crystal  system  method  remark  electric quadrupole interaction constant C_Q(⁶⁷Zn) [MHz]  quadrupolar asymmetry parameter ηQ
a-Ga-Zn-O (cation ratio Ga:Zn = 1:5)  Zn atom (bonded to 5 O; 3.99 Å from the defect) at an O vacancy holding one H (charge +1; as H on metal; the missing O was bonded to 1 Ga and 2 Zn; nearest metals Zn at 1.7 Å, Zn at 1.9 Å, Ga at 2.4 Å, Zn at 2.8 Å and Zn at 2.8 Å)  r2SCAN  such values missed their lab check; a learned potential made the glass  -22.6  0.69
a-In-Zn-O (cation ratio In:Zn = 1:5)  Zn atom (bonded to 5 O; 3.69 Å from the defect) at an O vacancy (charge 0; the missing O was bonded to 2 In and 2 Zn; nearest metals In at 1.5 Å, Zn at 2.0 Å, In at 2.5 Å, Zn at 2.5 Å and Zn at 3.3 Å)  r2SCAN  such values missed their lab check; a learned potential made the glass; includes a lasting rearrangement of the glass  -22.3  0.81